First-principles data

r2SCAN+rVV10 predicts that the reaction O-H* + SiMe3(NMe2) → O-SiMe3* + HNMe2 (SiMe3(NMe2) = (dimethylamino)trimethylsilane) on amorphous Al₂O₃ with 7.2 OH/nm² (slab cell with a surface area of 1.11 nm²) (remark: not checked against measurements; one patch of a glass that a learned potential made; the slab has a lower form) has an overall reaction energy, separated reactants to separated products of -1.04 eV. DFT-r2SCAN predicts that a carbon–aluminum defect pair (C_O–Al_Hf) in HfZrO₄ in Pc (ordered alloy, ground-state structure in each charge state) (remark: the pair may not be bound; not checked against measurements) has a lowest principal value of the elastic dipole tensor for q = -3, EF = E_VBM (positive = expansive) of 2.4 eV, an intermediate principal value of the elastic dipole tensor (positive = expansive) for charge state -3, Fermi level at the VBM of 10.6 eV and a largest elastic dipole eigenvalue at charge -3, Fermi energy at the valence-band maximum (positive if the lattice expands) of 19.0 eV. DFT-r2SCAN predicts that an O atom (bonded to 4 In; 2.90 Å from the defect) at an O vacancy (charge +2; the missing O was bonded to 4 In; nearest metals In at 1.9 Å, In at 2.3 Å, In at 2.6 Å, In at 2.8 Å and In at 3.0 Å) in amorphous-phase In₂O₃ (remark: not checked against measurements; a learned potential made the glass; without the cell's charged background, about 0.2 eV higher per unit of positive charge; with the core hole its sign may differ) has a ΔEB(O 1s, initial state) with respect to the pristine-film O average of 0.88 eV and an initial-state oxygen 1s core-electron binding energy minus that of the same atom without the defect of 0.28 eV. CCSD(T)//ωB97X-D3(BJ) gives the dissociation of gaseous RuF₂(OH) into RuF₂ and OH (remark: not checked against measurements) a dissociation energy at 0 K of 2.40 eV. LAK on r2SCAN geometries gives an O atom (bonded to 1 In and 3 Zn at 1.99 to 2.09 Å) in amorphous InZnO_x (In/Zn = 1/5) (non-defective cell, melt-quench realization 2) (remark: such values missed their lab check; a learned potential made the glass) a ¹⁷O quadrupole coupling constant (C_Q) of -2.76 MHz. RPBE//rev-vdW-DF2 gives the reaction Ni(Me-amd)* → Ni* + Me-amd* on Al/Ni-terminated NiAl(110) precovered with 5.3 Al(CH3) per nm² (0.94 nm² cell, Me-amd: N,N'-dimethylacetamidinate) (remark: an adsorbed state may be short-lived; the saddle has no imaginary mode on a rigid slab) a reaction barrier measured from the adsorbed reactant of 0.38 eV and a reverse Ea relative to isolated adsorbed products of 1.04 eV. optB88-vdW on rev-vdW-DF2 geometries predicts that an ordered monolayer of the phosphonic acid C6H7O3P (R-PO(OH)2 → RPO3H* + ½ H2, R = phenyl) on clean Cu(100) single-crystal surface (remark: not checked against measurements; a small difference, which magnifies errors) has a ΔE_rxn per additional molecule for a coverage change from 3.94 to 4.51 nm⁻² (exothermic if negative) of -1.9 eV. transition-state theory on HSE06-D3(BJ)//r2SCAN+rVV10 gives the reaction O-H* + MoCl5 → O-MoCl4* + HCl on amorphous Ta₂O₅ with 4.7 OH/nm² (surface cell area 1.27 nm², p = 10 Pa) (remark: r2SCAN+rVV10 missed its lab check on sticking probabilities; a higher saddle may lie on the way; includes a surface proton's move; one patch of a glass that a learned potential made; other bonds change too; the slab has a lower form; with estimated vibrations) a log10 of the net rate per site in s⁻¹ at 150 °C, ignoring competing reactions of 4.2, a log10 of the net rate per site in s⁻¹ at 250 °C, ignoring competing reactions of 4.1, a log10 of the net rate per site in s⁻¹ at 350 °C, ignoring competing reactions of 4.1 and a log10 of the net rate per site in s⁻¹ at 450 °C, ignoring competing reactions of 4.1. r2SCAN+rVV10//rev-vdW-DF2 predicts that SiH3SiH2 adsorbed on Mo(321) (remark: the same calculation in rev-vdW-DF2 missed its lab check; an adsorbate has partly split; some starts fell apart, so it may be short-lived) has an E_f (vs. SiH₄(g), H₂(g)) of -3.83 eV. r2SCAN-D4//ωB97X-D3(BJ) gives the gas-phase ion-pair formation e⁻ + CoMe → Co⁺ + CH3⁻ + e⁻ (remark: not checked against measurements; the double hybrid and the other functionals disagree) a 0 K thermochemical threshold energy of 10.47 eV. ωB97M-V//r2SCAN+rVV10 gives the reaction O-H* + Ru(tmm)(CO)3 → O-Ru(CO)3(tmm·H)* (Ru(tmm)(CO)3 = tricarbonyl(trimethylenemethane)ruthenium) at a full inhibitor layer of (dimethylamino)trimethylsilane (bound by SiMe3(NMe2) + H* → SiC3H9* + C2H7N; 2.7 per nm²) on native oxide of tungsten, modeled as amorphous WO₃ with 4.1 OH per nm² (slab cell with a surface area of 1.46 nm²) (remark: not checked against measurements; a higher saddle may lie on the way; one patch of a glass that a learned potential made) an ETS − E(separated reactants) of 2.28 eV, an activation energy from the adsorbed state of 2.79 eV and a ΔETS = ETS(with inhibitor) − ETS(without inhibitor), best site on each surface of 2.10 eV. PBEsol ΔSCF on HSE06 geometries predicts that a Si atom (bonded to 3 O at 1.66 to 1.67 Å; 1.7 Å from the defect's centre; 3.7 Å into the amorphous SiO2 from the interface) at an O vacancy (charge -1; spin moment 1 μB; 2.7 Å into the amorphous SiO2 from the interface) in a stack of SiO2 on Si3N4 (remark: atoms' shifts narrowly missed their lab check; one small model of the interface; the frozen core made Si's shifts 12% too large in test molecules) has a Si 2p initial-state shift referenced to the same atom without the defect of -2.13 eV and a final-state (screening) contribution to the Si 2p binding energy shift relative to the same atom in the defect-free structure of -1.05 eV. RPBE + transition-state theory with a kT/h prefactor gives an unsaturated bond on a Si atom bonded to three N atoms, close to the interface of Si₃N₄ on the polar faces of Al₀.₂₅Ga₀.₇₅N (1.0 Å into the amorphous Si3N4 from interface 2, the N face, (000-1), of Al0.25Ga0.75N against Si3N4, total charge 0, reaction: Si• + H2 → Si-H + H) (remark: one path at one site in one model; not checked against measurements) a decadic logarithm of the forward rate constant in 1/s, corrected for zero-point energy, at 125 °C of 6.7 and a decadic logarithm of the forward rate constant in 1/s, corrected for zero-point energy, at 400 °C of 9.5. CCSD(T)//ωB97X-D3(BJ) gives the gas-phase dissociative electron attachment e⁻ + HfCpH → HfCp⁻ + H (remark: not checked against measurements; a ground state's spin is unsure; a structure keeps a stray imaginary mode; spin-contaminated) a 0 K thermochemical threshold energy of 2.55 eV. G₀W₀@r2SCAN + r2SCAN+rVV10 relaxation energies predicts that Gd on W's site in 2H-WS2 in P63/mmc (remark: a charge may not be stable; a doubtful quasiparticle; not converged with the cell's size; not checked against measurements; 4f levels left out) has an E(−2/−3) - E_VBM of 1.60 eV. ωB97M-V//ωB97X-D3(BJ) predicts that loss of neutral Zn(OAc) on electron ionization of gaseous Zn(OAc)₂ to leave a rearranged OAc⁺ cation and 2 free electrons (remark: not checked against measurements) has a 0 K thermochemical threshold energy of 12.12 eV. LAK on r2SCAN geometries predicts that a Ga atom (bonded to 4 O; 3.21 Å from the defect) at an O vacancy holding one H (charge -1; as H on metal; the missing O was bonded to 2 In and 1 Ga; nearest metals Zn at 1.5 Å, In at 1.9 Å, Zn at 2.1 Å, Zn at 2.6 Å and Ga at 3.0 Å) in InGaZnO₄ quenched into the amorphous state at 270 K ps⁻¹ (remark: such values missed their lab check; a learned potential made the glass; metals trap two of the electrons, and in HSE06 such forms are almost never as stable as charge +1; includes a lasting rearrangement of the glass) has a ⁷¹Ga quadrupolar coupling constant C_Q of 20.6 MHz. transition-state theory on optB88-vdW//r2SCAN+rVV10 gives the reaction [C5H7O2]* + Ru(EtCp)2 → EtCp* + [C5H7O2]Ru(EtCp)* (Ru(EtCp)2 = bis(ethylcyclopentadienyl)ruthenium) at a full inhibitor layer of acetylacetone (enol) (bound by Hacac + OH* → C5H7O2* + H2O; 3.3 per nm²) on amorphous HfO₂ with 6.7 OH/nm² (surface cell area 1.19 nm², p = 10 Pa) (remark: not checked against measurements; crowded by its periodic images; from a constrained structure, not a true saddle; one patch of a glass that a learned potential made; with estimated vibrations) a log10 of the first-order rate constant for reaction of the adsorbed species, in s⁻¹, at 250 °C of -30.0. LC-ωPBE-D3(BJ)/SMD//B3LYP-D4 with no outer waters predicts that the aqueous-phase ligand substitution [AgCl(H₂O)₂] + Cl⁻ → [AgCl₂]⁻ + 2 H₂O (remark: the same calculation in ωB97M-V/SMD missed its lab check; the method's mean absolute error on like measurements is 8.8 log units) has a log₁₀ K_bind (25 °C) of 11.9. r2SCAN on r2SCAN+rVV10 geometries predicts that one Ar atom in amorphous sp²-bonded BN (at one cell's bottleneck, in a ring of 8 B and 8 N atoms, centred 2.03 Å from the nearest atom of the undisturbed glass, closest contact Ar to B 2.45 Å) (remark: not checked against measurements; the glass is a bond-switching model) has an energy barrier for permeation from the gas phase to the highest saddle point on the most favourable path through the glass of 2.26 eV and an ETS − E_min for diffusion (TS: highest point of the easiest path through the glass, min: lowest-energy site) of 1.91 eV. rev-vdW-DF2 gives adsorbed CH on Rh(211) with preadsorbed O at 16.9 atoms/nm² (lateral cell area: 1.07 nm²) (remark: this method missed its lab check on clean surfaces; the surface itself rearranges; an adsorbed state may be short-lived; the layer has a lower arrangement that the search missed; may include a further rebuilding of the surface; the layer is metastable) an E_f (vs. CH₄(g), H₂(g)) of 1.44 eV and a ΔE_ads relative to the clean surface (positive = weaker adsorption) of 0.91 eV. HSE06 on r2SCAN geometries gives an In atom (neighbours O at 2.05, 2.05, 2.07 and 2.16 Å; nearest metal Ga at 3.15 Å; 2.72 Å from the defect) at an O vacancy (charge +1; the missing O was bonded to 2 In and 1 Ga; nearest metals Ga at 1.9 Å, In at 2.7 Å, Ga at 3.0 Å, Ga at 3.2 Å and In at 3.2 Å) in amorphous In-Ga oxide (In:Ga = 1:2) (remark: a learned potential made the glass; it may ionize in a larger cell; this form is never the stable one in HSE06) a local s spin magnetization inside the PAW sphere of 0.002 electrons, a p component of the local spin magnetization in the PAW sphere of 0.000 electrons and a d component of the site-projected spin magnetisation (PAW sphere) of 0.001 electrons. r2SCAN-D4/SMD//B3LYP-D4 gives the aqueous cleavage of the Si-C bond of Si(OH)3-CH2NH2 (a cluster model of a low-k film, as made or after a plasma) by acid hydrolysis with H3O⁺ (3 additional explicit water molecules, 1 M etchant, associative mechanism) (remark: this method missed its lab check) a maximum Gibbs energy rise from the reactants or any minimum to a later transition state at 25 °C of 151.7 kJ mol⁻¹ and a base-10 logarithm of the per-bond Eyring rate in s⁻¹ at 25 °C and an etchant concentration of 1 mol L⁻¹ of -13.8. r2SCAN + Boltzmann transport with a constant mean free path predicts that anyuiite (AuPb₂) (geometry optimized at the r²SCAN level) (remark: this method missed its lab check; the bands' parts of the mean Hall coefficient nearly cancel, so unequal scattering could change even its sign) has an effective carrier density derived from the magnitude of the averaged Hall coefficient at 295 K of 6.76 ×10²² cm⁻³ and a Hall mobility at 295 K normalized to a 1 nm mean free path of 0.614 cm2/V·s. DFT-r2SCAN predicts that the Σ51 (1 1 10)[1-10] symmetric tilt grain boundary in bcc Nb (remark: not checked against measurements) has a work of separation (W_sep) of 4.24 J m-2. a mean-field microkinetic model on r2SCAN+rVV10//rev-vdW-DF2 (worse than guessing on published processes) predicts that three-step thermal ALD of WSi₂ with WO₂Cl₂, SiCl₄ and H₂ pulses, in that order, on Si-terminated tetragonal WSi₂(112) (doses: 10 Pa for 2 s then 100 Pa for 10 s then 100 Pa for 10 s, with 5 s purges) (remark: this model missed its lab check; some by-products' volatility is assumed; saturation is unsure, as dense layers rebuild the surface; no growth of WSi2, with solid SiO2 favoured; that may be false, as this functional puts deposition too far uphill; not yet steady) has a net Si GPC at 400 °C of 0.00 atoms/nm² and a net W GPC at 400 °C of 0.00 atoms/nm². optB88-vdW//rev-vdW-DF2 predicts that SiFCH₃ adsorbed on the Si-terminated TaSi₂(101̄2) surface (remark: the same calculation in rev-vdW-DF2 missed its lab check) has a ΔE_form (ref. CH₄(g), SiH₄(g), HF(g), H₂(g)) of -1.46 eV. harmonic transition-state theory on RPBE//rev-vdW-DF2 gives the reaction Ni(dmap)* + H* → Ni* + Hdmap* on Ni/Si-terminated NiSi(111) (Hdmap: 1-dimethylamino-2-propanol, dmap: 1-dimethylamino-2-propoxide) (remark: the saddle is only one stage's, and another may be higher; a much lower path may exist; DFT didn't follow the whole path) a log10 of the forward rate constant in s⁻¹ at 200 °C, per site at unit coverages of -12.2, a log10 of the forward rate constant in s⁻¹ at 300 °C, per site at unit coverages of -7.7, a log10 of the forward rate constant in s⁻¹ at 400 °C, per site at unit coverages of -4.5 and a log₁₀(k_−1/s⁻¹), reverse step, per site with θ = 1 for each reacting adsorbate, T = 300 °C of 6.7. RPBE//rev-vdW-DF2 predicts that the reaction MoF6* + SiH3* → MoF5* + SiH3F* on Si-terminated hexagonal MoSi2(10-11) (remark: the surface itself rearranges; only an estimate, as no saddle converged; further bonds break past the saddle) has an E_act vs. separately adsorbed reactants of 1.74 eV. ωB97M(2)//PBE0-D3(BJ) gives the gas-phase reaction CaBr2 → CaBr + Br (remark: not checked against measurements) a bond dissociation enthalpy (BDE) at 298 K of 415.2 kJ mol⁻¹. CCSD(T)//ωB97X-D3(BJ) gives the gas-phase dissociative ionization e⁻ + 4-NCC6H4NH2 → C6H6N⁺ (SMILES Nc1cc[c]cc1) + CN + 2 e⁻ (parent molecule: 4-aminobenzonitrile) a 0 K thermochemical threshold energy of 13.56 eV. ωB97M-V//ωB97X-D3(BJ) gives gaseous ReO2Cl2 (name: dichlorodioxorhenium) a Re 5d component of the MO hosting the attached electron after geometry relaxation of the anion of 65 %, a Cl 3p component of the MO hosting the attached electron after geometry relaxation of the anion of 17 %, an O 2p component of the MO hosting the attached electron after geometry relaxation of the anion of 10 %, a Re 6s component of the MO hosting the attached electron after geometry relaxation of the anion of 5 % and an rms radius of the added electron's orbital at the anion equilibrium geometry of 1.6 Å.